Calculated properties

At the HSE06+SOC level, Ge/Si0.3125Ge0.6875 on Ge(001) shows a conduction band lineup (second layer measured from the first layer) of -0.151 eV, a valence band lineup (first layer measured from the second layer) of 0.189 eV, a theoretical band gap of the first layer of 0.716 eV and a theoretical band gap of the second layer of 0.753 eV.

According to r2SCAN+rVV10, P63/mmc Ti2AlC(0001) on Pmn21 WTe2(001) has a work of interfacial separation of 1.99 J/m2, a shortest interatomic distance across the interface of 2.63 angstrom and a V_CPD of 0.141 eV.

According to r2SCAN+rVV10 with HSE06 band edges, Pr2O2Te (103)/GaAs (110) (remark: 4f levels left out) has a valence band lineup (film measured from the substrate) of -0.278 eV and a conduction band lineup (film measured from the substrate) of 0.663 eV.

According to r2SCAN+rVV10, a PbSe (100)/cubic HfO2 (111) junction has a work of interfacial separation of 0.494 J/m2, a shortest interatomic distance across the interface of 2.62 angstrom and an interface dipole of -0.599 eV.

At the r2SCAN+rVV10 with HSE06 band edges level, the 2D heterostructure WSi2N4/SnS shows a conduction band lineup (top layer measured from the bottom layer) of -0.0947 eV.

At the r2SCAN+rVV10 level, a Cr (110)/Mg2Si (110) junction shows a shortest interatomic distance across the interface of 2.45 angstrom and an interface dipole of 1.30 eV.

At the r2SCAN+rVV10 with HSE06 band edges level, Mo (110) deposited on KHgF3 (110) (remark: this method failed a lab check: a barrier's change between two metals on one substrate) shows an n-SBH of -0.109 eV and a p-SBH of 2.28 eV.

At the r2SCAN+rVV10 level, a Nb5Ge3 (101)/K2Te (111) junction (remark: this method failed a lab check: work of separation) shows a work of interfacial separation of 0.802 J/m2.